When monoclinic BaCaAu2Bi2 [C2/m] is calculated with HSE06, the computed band-gap energy is 0.00 eV.
When cubic antiperovskite Ca3AuN (-2.4% axial strain in the [001] direction) is calculated with HSE06, the min. optical phonon freq. at Γ (imag. as negative) is 72.19 cm-1.
When monoclinic ZrTiBr8 [P2] (lattice fixed to that of HfZrBr8) is calculated with LDA, the computed band-gap energy is 1.89 eV.
When BaMg4Sn2Si [P4/mmm] is calculated with HSE12, the DOS near EF (about ±0.2 eV) is 0.091 states/eV per atom.
When Ag2MnZrSe4 [Fmm2] is calculated with PBEsol, the me* is 1.04 mₑ.
When BaAlGaPo4 [I222] is calculated with HISS (remark: without LO-TO splitting), the ω_max(Γ) is 302 cm-1.
When LiZrPtIn [F-43m] (+2% biaxial strain in the (001) plane) is calculated with MACE-MPA-0 (machine-learned potential), the V/N is 17.8 Å3/atom.
When monoclinic YInGaAlP4 [Pm] is calculated with r²SCAN, the crystal density is 3.643 g/cm^3, the ⟨dNN⟩ is 2.433 angstrom, the lattice parameter a is 5.728 angstrom, the lattice constant b is 4.040 angstrom, the c-axis length is 8.359 angstrom and the conventional unit-cell parameter β is 90.03 °.
When tetragonal SrAg2GeSi [I4mm] is calculated with r²SCAN, the DOS near EF (about ±0.2 eV) is 0.287 states/eV per atom, the polarization-averaged intraband plasma energy is 5.309 eV, the ħω_p,ab is 4.934 eV, the Drude plasma energy ħω_p along the c axis is 5.990 eV, the ρ0λ averaged over transport directions is 15.77 10⁻¹⁶ Ω m² and the ρλ perpendicular to the c-axis is 17.97 10⁻¹⁶ Ω m².
When orthorhombic IrSi2 [Pnnm] is calculated with HSE06, the DOS near EF (about ±0.4 eV) is 0.237 states/eV per atom and the maximum phonon frequency at Γ (simulation cell) is 482.3 cm-1.
We ran BEEF-vdW on cubic Ca2ScNbO6 [Fm-3m] and found that its elastic constant C11 is 305.4 GPa, its elastic constant C12 is 76.75 GPa and its elastic constant C44 is -211.5 GPa.
We ran DD-RSH-CAM on B2 barium monotelluride (-1% equibiaxial strain in (001)) and found that its computed band-gap energy is 1.47 eV.
When tetragonal Ti3HfIn2 [P4/mmm] is calculated with PBEsol, the DOS near EF (about ±0.2 eV) is 0.954 states/eV per atom, the isotropic shear modulus μ (Hill approximation) is 59.07 GPa, the E_VRH is 150.1 GPa, the elastic constant C11 is 203.8 GPa, the elastic constant C12 is 38.65 GPa and the elastic constant C13 is 87.01 GPa.
When rutile tin(IV) oxide (-1% axial strain in the [001] direction) is calculated with r²SCAN, the strain-induced change in total energy is 1.362 meV/atom and the uniaxial stress σ (positive in tension) is -3.413 GPa.
When tetragonal Na2Ca2AsP [P-4m2] is calculated with AFQMC, the E_coh is 3.007 eV per atom.
We ran LAK on trigonal Na3HF2 [P-3m1] (remark: doubtful: it includes the strain energy of another functional's geometry) and found that its E_form is -2.15 eV per atom.
When rhombohedral GaAl4N2As3 [R3m] is calculated with AM05, the V/N is 17.5 Å3/atom.
We ran PBEsol on SrCaAg2Ni2Si4 [C222] and found that its DOS near EF (about ±0.2 eV) is 0.527 states/eV per atom, its isotropic shear modulus μ (Hill approximation) is 47.59 GPa, its E_VRH is 123.3 GPa, its Poisson's ratio from the Hill-averaged bulk and shear moduli is 0.296, its vL (polycrystal) is 5.452 km/s and its aggregate shear-wave velocity VS is 2.935 km/s.
When IrCd2 [Fm-3m] is calculated with SCAN, the E_form is 0.35 eV per atom.
When cubic CuIn2 [Fm-3m] is calculated with MS2, the E_form is -0.07 eV per atom.
We ran r²SCAN on Mg3ZnO4 [Pm-3m] and found that its orientation-averaged phonon thermal conductivity at 300 K is 26.13 W/(m·K) and its average lattice thermal conductivity of the isotopically pure crystal at 300 K is 27.28 W/(m·K).
We ran WC on cubic antiperovskite K3OBr and found that its V/N is 27.7 Å3/atom.
When rhombohedral In3Al2NSb4 [R3m] is calculated with PBEsol (remark: without LO-TO splitting), the ω_max(Γ) is 680 cm-1.
We ran PBEsol on triclinic Zr3CuAu2Ga3Sn3 [P-1] and found that its V/N is 18.4 Å3/atom.
We ran LDA on Mg2Ge [P4/nmm] and found that its DOS near EF (about ±0.2 eV) is 0.284 states/eV per atom.
We ran PET-OMAD-S (machine-learned potential) on rhombohedral Pd2CuSn4 [R-3m] (+1.8% [0001]/[1-100] shear strain) and found that its min. optical phonon freq. at Γ (imag. as negative) is 56.42 cm-1.
We ran PBEsol on orthorhombic bismuth oxyselenide [Immm] (lattice fixed to that of Bi2O2S) and found that its maximum phonon frequency at Γ (simulation cell) is 520.7 cm-1.
We ran r²SCAN on trigonal Cd2B [P-3m1] (lattice fixed to that of Mg2B) and found that its c-axis resistivity–mean free path product is 11.88 10⁻¹⁶ Ω m².
When rhombohedral GaAlO3 [R32] is calculated with PBEsol, the V/N is 9.1 Å3/atom.
When tetragonal Ga2SiSe [I-42d] (-1% equibiaxial strain in (100)) is calculated with HSE06, the computed band-gap energy is 1.74 eV.
We ran r2SCAN+rVV10 on 3R-tungsten(IV) selenide and found that its crystal density is 9.130 g/cm^3, its ⟨dNN⟩ is 2.531 angstrom, its lattice parameter a is 3.302 angstrom, its c-axis length is 19.75 angstrom and its average nearest-neighbor distance at the 3-coordinate Se site is 2.531 angstrom. In experiments on WSe2 (P63/mmc), the density is 9.2 g/cm³.
We ran SevenNet-0 (machine-learned potential) on trigonal NaIrTe2 [P-3m1] (remark: without LO-TO splitting) and found that its ω_max(Γ) is 141 cm-1.